Simulation summary

We ran r2SCAN on zinc-blende GeSi and found that its rms displacement along one axis at 298 K (Ge) is 0.077 Å and its rms displacement along one axis at 298 K (Si) is 0.078 Å. When VFe4AlSi2 (#166) is calculated with r2SCAN, the rms displacement along one axis at 298 K (V) is 0.052 Å, the rms displacement along one axis at 298 K (Fe) is 0.050 Å, the rms displacement along one axis at 298 K (Al) is 0.056 Å and the rms displacement along one axis at 298 K (Si) is 0.057 Å. When La3MnInS7 (#173) is calculated with r2SCAN, the rms displacement along one axis at 298 K (La) is 0.098 Å, the rms displacement along one axis at 298 K (Mn) is 0.107 Å, the rms displacement along one axis at 298 K (In) is 0.104 Å and the rms displacement along one axis at 298 K (S) is 0.100 Å. We ran r2SCAN on Cs2AuH5 (#107) and found that its rms displacement along one axis at 298 K (Cs) is 0.188 Å, its rms displacement along one axis at 298 K (Au) is 0.168 Å and its rms displacement along one axis at 298 K (H) is 0.235 Å.